Computed values

According to r2SCAN meta-GGA, monoclinic Lu2Hf2O7 (C2/m) has an incompressibility of 119 GPa.
At the the bands' velocities (r2SCAN, with PBEsol's spin-orbit correction) level, LiMgPtSn (F-43m) shows a plasma energy ħω_p (r2SCAN) of 6.29 eV.
At the a fit to the RPA's screening (on r2SCAN's bands) level, Mg3ZnTe4 (P-43m) shows a range-separation parameter μ of 1.11 Å⁻¹.
According to r2SCAN+U, BaSrMn2O6 (P63/mmc) has a volume per atom of 12.2 A^3/atom.